DFT results

When PbSnO$_2$ (P4/nmm) (+0.8% biaxial strain parallel to (001)) is calculated with PET-OMAD-S+D3(BJ) (machine-learned potential) (remark: without LO-TO splitting), the highest-frequency Γ mode without LO–TO splitting is 488 cm^-1.